Cu in hcp Ru at the symmetric tilt grain boundary with boundary plane (20-21) and rotation axis [1-210], ground-state solute position, one solute per 0.72 nm² of boundary by DFT-r2SCAN => shortest Cu-Ru distance from the solute 2.68 Å, Bader charge of the Cu solute 0.08 e, Voronoi volume of the Cu solute 14.9 Å³